Computed values

crystal; space group; theory; result
Na3DyCl6; P21/c, #14; r2SCAN+rVV10; "elastic modulus c11 34.9 GPa; elastic modulus c12 19.7 GPa; elastic modulus c13 14.5 GPa; elastic modulus c22 53.4 GPa; elastic modulus c23 16.3 GPa; elastic modulus c33 41.4 GPa"
Zr3NiIr2InGa2; Amm2, #38; r²SCAN; density of states at the Fermi energy including spin-orbit interaction 0.37 per eV per atom
CH3LaO7S; P43, #78; r2SCAN+rVV10; "elastic modulus c11 80.4 GPa; elastic modulus c12 22.8 GPa; elastic modulus c13 31.0 GPa; elastic modulus c33 96.5 GPa; elastic modulus c44 24.1 GPa; elastic modulus c66 7.6 GPa"
Co5Ga4Al; P4/mmm, #123; r²SCAN; "average partial charge on cobalt by Bader partitioning -0.65 e; average partial charge on gallium by Bader partitioning 0.31 e; average partial charge on aluminum by Bader partitioning 2.01 e"